Relaxed structures from a DFT study of As on Al's site at the Al core of the 90° Shockley partial in AlAs (F-43m)

They can include metastable forms and reference structures, such as a clean host or a free molecule. Learned potentials proposed many of the starting structures, and made any amorphous part.

The defect in the dipole's cell (Al287As289, charge +2), relaxed in r2SCAN:
576
Lattice="19.6482 -19.728 0.0167 22.0094 19.728 -0.0284 0 0 16.0645" pbc="T T T"
Al 24.916 -12.698 0.018
As 10.987 -10.268 0.011
As 24.897 -10.251 0.009
Al 20.302 -9.457 0.004
Al 27.2 -9.437 0.01
As 20.341 -6.993 0.001
As 27.225 -6.988 0.009
Al 22.66 -6.167 0.001
Al 29.536 -6.21 0.025
As 29.601 -3.745 0.016
As 35.476 2.832 0
As 7.655 2.894 0.032
As 21.203 2.874 -0.007
As 14.444 3.024 0.028
Al 23.533 3.718 -0.011
Al 9.887 3.838 0.01
Al 16.723 3.776 0.016
As 30.651 6.115 0.031
As 16.771 6.213 0.016
As 23.639 6.175 -0.005
As 9.857 6.263 -0.005
Al 12.168 7.022 0.005
Al 19.069 7.016 0.003
Al 25.97 6.992 -0.001
Al 32.988 6.969 -0.005
As 12.16 9.45 0.002
As 19.078 9.464 0.006
As 26.002 9.456 -0.008
Al 14.465 10.237 0.034
Al 21.379 10.293 -0.008
Al 28.329 10.279 0.002
As 28.301 12.748 -0.017
As 21.332 12.752 -0.015
Al 16.725 13.492 -0.005
Al 23.641 13.576 -0.022
Al 7.929 0.43 0.085
Al 30.635 3.633 0.092
As 14.433 12.678 0.076
Al 31.918 -3.016 0.226
Al 13.969 0.632 0.272
As 32.472 -0.609 0.734
Al 11.68 0.642 1.483
As 34.774 -0.614 1.739
As 12.271 -3.588 1.884
As 28.842 -0.472 1.938
Al 24.382 0.43 1.926
Al 39.339 0.433 1.944
As 22.023 19.31 1.941
As 16.983 -16.844 2.002
Al 19.296 -16.018 2.006
As 19.175 -13.561 2.01
As 26.064 -13.516 2.012
Al 14.479 -12.766 2.013
Al 21.484 -12.739 2.015
As 14.476 -10.283 2.011
As 21.451 -10.28 2.013
As 28.332 -10.248 2.015
Al 16.814 -9.46 2.011
Al 30.649 -9.504 2.02
Al 9.828 -9.407 2.023
Al 23.755 -9.45 2.02
As 30.641 -7.076 2.02
As 16.859 -6.988 2.01
As 23.786 -6.992 2.012
As 9.843 -6.911 2.005
Al 19.197 -6.172 2.011
Al 26.093 -6.178 2.013
Al 12.193 -6.079 1.961
As 5.034 -3.673 2.011
As 19.334 -3.707 2.008
As 26.19 -3.717 2.001
Al 35.148 -3.044 2.011
Al 21.677 -2.868 2
Al 28.498 -2.931 2.015
Al 7.357 -2.802 2.036
Al 14.709 -2.833 1.98
As 15.3 -0.437 2.03
As 22.034 -0.417 1.969
Al 4.64 0.427 2.028
Al 17.57 0.414 2.013
As 4.229 2.872 1.992
As 17.794 2.871 2.015
As 24.697 2.879 1.988
As 10.986 2.967 1.982
Al 34.198 3.585 2.011
Al 20.095 3.712 2.009
Al 27.064 3.684 1.997
Al 6.482 3.769 1.996
Al 13.249 3.831 1.988
As 34.149 6.081 1.993
As 20.19 6.168 2.01
As 27.142 6.152 2.003
As 13.308 6.257 2.021
Al 8.699 7.05 1.991
Al 15.619 7.009 2.019
Al 22.499 7.006 2.006
Al 29.488 6.962 2.042
As 15.621 9.446 2.035
As 29.515 9.448 2.011
As 22.528 9.466 2.003
Al 17.918 10.265 2.013
Al 24.845 10.293 2
As 17.874 12.715 2.012
As 24.813 12.757 1.99
Al 20.165 13.555 1.994
Al 27.134 13.59 1.994
As 20.045 16.013 1.976
Al 22.335 16.853 1.967
Al 32.933 -6.298 2.124
As 31.764 2.782 2.147
As 7.011 -0.355 2.177
As 32.888 -3.864 2.263
Al 31.075 0.413 2.47
As 11.834 -0.393 3.766
Al 11.196 -2.775 3.941
As 38.11 -0.425 3.883
Al 27.698 0.418 3.896
Al 35.734 0.419 3.868
As 20.445 -16.854 4.014
Al 22.743 -16.027 4.024
As 15.678 -13.566 4.016
As 22.629 -13.572 4.024
Al 18.006 -12.744 4.017
Al 24.92 -12.738 4.034
As 10.991 -10.281 4.024
As 17.98 -10.281 4.018
As 24.883 -10.29 4.028
Al 20.302 -9.462 4.022
Al 27.179 -9.48 4.026
Al 13.315 -9.414 4.013
As 20.342 -6.999 4.019
As 27.18 -7.044 4.023
As 13.339 -6.921 3.999
Al 29.496 -6.334 4.028
Al 15.701 -6.151 4.017
Al 22.66 -6.173 4.023
Al 8.686 -6.025 4.016
As 29.487 -3.916 4.007
As 36.282 -3.772 4.04
As 15.816 -3.681 4.019
As 22.785 -3.709 4.012
As 8.722 -3.505 4.007
Al 3.796 -2.876 4.01
Al 18.201 -2.874 4.017
Al 25.102 -2.877 4.007
As 3.453 -0.422 3.987
As 18.627 -0.432 4.037
As 25.393 -0.421 3.977
Al 1.125 0.42 3.977
Al 14.123 0.415 3.97
Al 20.959 0.421 4.012
As 28.212 2.84 4.028
As 14.346 2.875 3.967
As 21.219 2.875 4.015
As 35.452 2.86 3.998
As 7.573 3.015 4.014
Al 16.645 3.704 4
Al 23.549 3.715 4.003
Al 37.796 3.7 3.975
Al 9.848 3.834 3.976
As 16.732 6.155 4.022
As 23.653 6.177 4.009
As 9.855 6.265 3.984
Al 12.154 7.042 4.014
Al 19.038 6.981 4.013
Al 25.983 7.003 4.009
Al 32.991 6.955 4.009
As 19.059 9.434 4.016
As 12.151 9.47 4.025
As 26.025 9.474 4.005
Al 14.467 10.219 4.048
Al 21.362 10.273 4.01
Al 28.356 10.317 4.012
As 21.318 12.731 4.002
As 28.362 12.805 3.996
Al 16.723 13.502 4.028
Al 23.624 13.558 3.996
As 23.501 16.016 3.98
Al 18.879 16.851 3.972
Al 30.622 3.627 4.144
As 30.647 6.109 4.074
As 14.448 12.651 4.09
Al 8.066 0.618 4.232
Al 31.698 -3.041 4.266
As 31.183 -0.623 4.798
Al 10.381 0.669 5.398
As 28.872 -0.619 5.777
As 34.805 -0.482 5.912
Al 39.273 0.418 5.905
Al 13.24 3.763 5.933
As 21.961 19.304 5.919
As 16.955 -16.854 6.013
Al 19.277 -16.027 6.02
As 19.165 -13.568 6.028
Al 21.48 -12.751 6.035
Al 14.513 -12.726 6.026
As 14.49 -10.254 6.02
As 21.443 -10.292 6.034
As 28.334 -10.264 6.033
Al 23.752 -9.478 6.043
Al 9.829 -9.417 6.031
Al 16.825 -9.449 6.026
As 16.866 -6.983 6.022
As 23.774 -7.019 6.035
As 9.841 -6.923 6.021
Al 19.203 -6.172 6.027
Al 26.079 -6.213 6.033
Al 12.184 -6.081 6.025
As 26.153 -3.762 6.024
As 5.011 -3.706 6.009
As 19.34 -3.709 6.023
As 12.242 -3.582 6.039
Al 28.463 -3.039 6.005
Al 14.666 -2.884 6.048
Al 21.681 -2.871 6.023
Al 35.124 -2.945 6.03
Al 7.327 -2.833 5.991
As 6.801 -0.427 6.015
As 15.123 -0.435 6.03
As 22.028 -0.421 6.035
Al 4.498 0.402 6.035
Al 17.496 0.419 6.025
Al 24.352 0.44 6.008
As 4.223 2.864 6.018
As 17.745 2.869 6.021
As 24.68 2.887 6.02
As 10.966 2.984 5.962
Al 20.073 3.702 6.017
Al 27.035 3.705 6.016
Al 34.275 3.696 6.042
Al 6.482 3.754 6.041
As 13.292 6.198 6.007
As 20.173 6.158 6.022
As 27.133 6.167 6.023
As 34.196 6.16 6.017
Al 8.703 7.026 6
Al 15.598 6.984 6.024
Al 22.49 6.992 6.016
As 22.519 9.451 6.016
As 29.51 9.46 6.027
Al 17.91 10.239 6.024
Al 24.838 10.276 6.012
As 17.873 12.686 6.024
As 24.801 12.736 6.002
Al 20.155 13.548 6.007
Al 27.121 13.566 5.999
As 20.029 16.009 5.985
Al 22.316 16.849 5.982
As 26.064 -13.53 6.055
Al 30.644 -9.496 6.052
As 30.639 -7.061 6.057
Al 32.941 -6.296 6.11
Al 29.476 6.981 6.058
As 15.608 9.424 6.053
As 32.906 -3.858 6.193
As 31.943 2.834 6.166
Al 32.594 0.456 6.48
As 10.44 -0.347 7.81
Al 27.94 0.421 7.912
Al 35.957 0.395 7.876
As 20.433 -16.858 8.026
Al 22.737 -16.034 8.04
As 15.679 -13.56 8.037
As 22.635 -13.574 8.043
Al 18.005 -12.739 8.039
As 10.987 -10.271 8.047
As 17.977 -10.274 8.039
Al 20.3 -9.458 8.04
Al 27.2 -9.456 8.041
Al 13.32 -9.434 8.033
As 13.358 -6.953 8.02
As 20.34 -6.994 8.039
As 27.225 -7.003 8.041
Al 15.713 -6.171 8.035
Al 22.66 -6.17 8.04
Al 8.617 -6.127 8.026
As 36.273 -3.8 8.018
As 8.537 -3.664 8.01
As 15.846 -3.703 8.036
As 22.792 -3.704 8.033
As 29.601 -3.75 8.049
Al 3.797 -2.877 8.021
Al 18.213 -2.885 8.034
Al 25.114 -2.865 8.026
Al 10.86 -2.803 7.981
As 3.346 -0.446 7.996
As 18.555 -0.433 8.046
As 25.555 -0.419 7.955
As 38.259 -0.438 7.957
Al 1.041 0.409 7.982
Al 7.908 0.357 8.019
Al 20.893 0.422 8.027
Al 14.432 0.647 8.036
As 7.633 2.836 8.005
As 35.472 2.83 8.033
As 21.191 2.871 8.029
As 28.243 2.86 8.001
As 14.316 3.024 8.016
Al 16.674 3.747 8.029
Al 23.528 3.715 8.025
Al 37.797 3.705 8.008
Al 9.837 3.803 7.954
As 9.846 6.23 8.007
As 16.73 6.183 8.038
As 23.635 6.171 8.029
Al 12.154 6.99 8.017
Al 19.043 6.99 8.031
Al 25.968 6.988 8.032
Al 32.989 6.967 8.029
As 12.154 9.423 8.03
As 19.056 9.439 8.036
As 26.001 9.451 8.025
Al 21.361 10.272 8.024
Al 28.329 10.279 8.034
As 21.313 12.73 8.016
As 28.304 12.747 8.015
Al 16.718 13.481 8.026
Al 23.62 13.555 8.008
As 23.497 16.011 7.988
Al 18.88 16.826 7.998
Al 24.933 -12.748 8.072
As 24.904 -10.289 8.055
Al 29.534 -6.216 8.058
Al 30.636 3.633 8.126
As 30.651 6.115 8.064
Al 14.456 10.22 8.063
As 14.427 12.663 8.106
Al 31.918 -3.02 8.259
As 32.474 -0.612 8.769
As 34.776 -0.619 9.773
As 12.227 -3.585 9.946
Al 4.576 0.361 9.94
As 16.977 -16.847 10.034
Al 19.29 -16.02 10.036
As 19.173 -13.563 10.043
Al 14.477 -12.767 10.046
Al 21.483 -12.742 10.044
As 14.474 -10.282 10.044
As 21.451 -10.284 10.044
As 28.329 -10.281 10.044
Al 16.811 -9.458 10.048
Al 30.646 -9.524 10.049
As 23.79 -7.003 10.044
As 9.83 -6.916 10.04
Al 19.195 -6.173 10.047
Al 26.095 -6.186 10.043
Al 12.175 -6.085 10.005
As 4.995 -3.709 10.036
As 26.194 -3.724 10.033
Al 35.147 -3.05 10.044
Al 14.651 -2.878 10.012
Al 21.672 -2.87 10.037
Al 28.501 -2.934 10.047
Al 7.276 -2.76 9.979
As 28.848 -0.475 9.971
As 6.864 -0.391 10.007
As 22.014 -0.418 10.021
Al 24.37 0.428 9.966
Al 39.316 0.427 9.984
Al 10.872 0.646 9.958
As 4.226 2.824 10.018
As 17.736 2.867 10.04
As 24.691 2.876 10.022
As 10.913 3.041 10.026
Al 6.514 3.62 10.031
Al 34.198 3.584 10.045
Al 20.063 3.701 10.035
Al 27.061 3.681 10.03
As 27.139 6.149 10.036
As 34.148 6.08 10.028
As 13.282 6.212 10.044
As 20.168 6.156 10.04
Al 8.693 7.011 10.014
Al 22.483 6.993 10.036
As 29.511 9.445 10.045
As 22.514 9.451 10.034
Al 17.906 10.248 10.046
Al 24.832 10.276 10.03
As 17.863 12.7 10.044
As 24.795 12.735 10.019
Al 20.154 13.543 10.026
Al 27.113 13.569 10.023
As 20.033 16.001 10.008
Al 22.321 16.843 9.996
As 21.984 19.298 9.987
As 26.085 -13.628 10.069
Al 23.759 -9.461 10.051
Al 9.823 -9.411 10.057
As 30.638 -7.092 10.05
As 16.855 -6.985 10.054
As 19.329 -3.706 10.051
As 15.061 -0.418 10.087
Al 17.454 0.419 10.051
Al 13.235 3.783 10.078
Al 15.599 6.984 10.055
Al 29.485 6.959 10.075
As 15.606 9.424 10.066
Al 32.93 -6.308 10.155
As 31.765 2.782 10.18
As 32.887 -3.872 10.295
Al 31.078 0.412 10.503
As 38.115 -0.425 11.937
Al 27.701 0.417 11.926
Al 35.737 0.416 11.91
As 20.447 -16.859 12.04
Al 22.744 -16.028 12.031
As 15.677 -13.569 12.048
As 22.63 -13.575 12.05
Al 18.005 -12.746 12.049
Al 13.314 -9.415 12.046
As 20.344 -7.002 12.049
As 13.334 -6.92 12.034
Al 22.66 -6.173 12.048
Al 8.666 -6.02 12.043
As 29.489 -3.921 12.038
As 22.787 -3.712 12.041
As 8.664 -3.496 11.988
Al 3.79 -2.877 12.032
Al 25.104 -2.88 12.036
Al 11.117 -2.819 12.012
As 3.453 -0.425 11.983
As 11.677 -0.384 11.992
As 25.398 -0.425 12.004
Al 1.128 0.415 11.997
Al 20.881 0.421 12.038
As 21.195 2.87 12.038
As 35.453 2.858 12.032
Al 23.533 3.709 12.03
Al 37.796 3.697 12.008
As 23.644 6.171 12.038
As 9.856 6.299 12.037
Al 19.033 6.98 12.049
Al 25.976 6.998 12.04
Al 32.99 6.956 12.043
As 19.056 9.432 12.049
As 26.019 9.47 12.036
Al 21.359 10.271 12.042
Al 28.35 10.312 12.046
As 21.316 12.729 12.034
As 28.351 12.799 12.027
Al 23.622 13.557 12.024
As 23.497 16.014 12.009
Al 18.881 16.85 12.007
Al 24.929 -12.763 12.055
As 10.988 -10.279 12.058
As 17.98 -10.283 12.05
As 24.888 -10.31 12.054
Al 20.301 -9.464 12.051
Al 27.181 -9.491 12.052
As 27.182 -7.054 12.052
Al 29.497 -6.339 12.058
Al 15.691 -6.132 12.054
As 36.283 -3.772 12.074
As 15.787 -3.651 12.061
Al 18.177 -2.869 12.05
As 18.506 -0.416 12.083
Al 14.005 0.466 12.127
As 28.212 2.839 12.059
As 14.331 2.898 12.054
Al 16.645 3.709 12.058
Al 9.902 3.889 12.108
As 30.647 6.108 12.107
As 16.724 6.158 12.061
Al 12.171 7.038 12.059
As 12.155 9.466 12.055
Al 14.471 10.219 12.083
As 14.449 12.649 12.122
Al 16.724 13.502 12.06
As 7.652 2.981 12.159
Al 30.622 3.627 12.176
Al 31.7 -3.044 12.297
As 8.391 0.671 12.495
As 31.185 -0.625 12.829
As 28.874 -0.62 13.806
Al 10.469 0.763 13.833
As 34.805 -0.48 13.95
As 16.962 -16.854 14.045
Al 19.283 -16.029 14.047
As 14.491 -10.256 14.049
As 16.866 -6.979 14.047
As 5.028 -3.674 14.037
As 19.335 -3.707 14.045
Al 28.464 -3.039 14.035
Al 21.676 -2.871 14.047
Al 7.355 -2.824 14.001
As 22.012 -0.42 14.035
Al 24.341 0.44 14.023
Al 39.307 0.421 13.951
Al 4.521 0.452 13.983
As 4.224 2.895 14.04
As 24.674 2.886 14.044
Al 20.071 3.7 14.049
Al 27.031 3.704 14.044
As 34.196 6.16 14.049
Al 22.492 6.996 14.047
As 22.524 9.458 14.048
Al 24.843 10.286 14.043
As 24.811 12.752 14.032
Al 20.166 13.56 14.04
Al 27.131 13.584 14.03
As 20.042 16.021 14.019
Al 22.331 16.858 14.014
As 22.015 19.316 13.978
As 19.167 -13.57 14.058
As 26.07 -13.523 14.087
Al 21.478 -12.751 14.06
Al 14.514 -12.728 14.058
As 21.444 -10.292 14.061
As 28.335 -10.249 14.07
Al 23.75 -9.469 14.058
Al 30.649 -9.491 14.085
Al 9.825 -9.41 14.063
Al 16.825 -9.446 14.054
As 30.641 -7.057 14.087
As 23.775 -7.014 14.058
As 9.831 -6.912 14.051
Al 32.944 -6.293 14.142
Al 19.203 -6.168 14.053
Al 26.08 -6.213 14.06
Al 12.179 -6.084 14.061
As 26.155 -3.762 14.053
As 12.236 -3.587 14.074
Al 35.126 -2.943 14.063
Al 14.648 -2.805 14.095
As 6.86 -0.361 14.093
Al 17.358 0.424 14.103
As 17.751 2.865 14.061
As 11.06 3.084 14.079
Al 34.276 3.696 14.075
Al 6.486 3.764 14.149
Al 13.347 3.817 14.09
As 13.318 6.243 14.06
As 20.177 6.16 14.054
As 27.13 6.166 14.054
Al 8.706 7.046 14.061
Al 15.624 7.011 14.077
Al 29.474 6.981 14.09
As 15.622 9.446 14.09
As 29.508 9.46 14.059
Al 17.923 10.255 14.06
As 17.883 12.7 14.057
As 32.908 -3.856 14.226
As 14.959 -0.348 14.216
As 31.943 2.835 14.198
Al 32.592 0.456 14.513
As 10.22 -0.428 15.932
Al 27.938 0.422 15.939
Al 35.964 0.398 15.909
As 13.365 -6.96 16.045
As 15.849 -3.697 16.049
Al 10.851 -2.825 16.008
As 18.582 -0.432 16.037
As 25.552 -0.417 15.972
As 38.27 -0.432 15.989
Al 1.143 0.417 16.029
Al 20.904 0.424 16.034
As 28.241 2.86 16.03
Al 37.803 3.706 16.039
As 23.525 16.036 16.024
Al 18.888 16.833 16.031
As 20.44 -16.858 16.058
Al 22.73 -16.022 16.072
As 15.681 -13.56 16.068
As 22.633 -13.562 16.071
Al 18.008 -12.739 16.068
As 17.979 -10.274 16.066
Al 13.323 -9.437 16.062
Al 15.715 -6.159 16.058
Al 8.61 -6.13 16.064
As 36.28 -3.79 16.052
As 8.521 -3.664 16.052
As 22.791 -3.701 16.058
Al 3.827 -2.86 16.056
Al 18.212 -2.876 16.058
Al 25.113 -2.864 16.053
As 3.517 -0.403 16.053
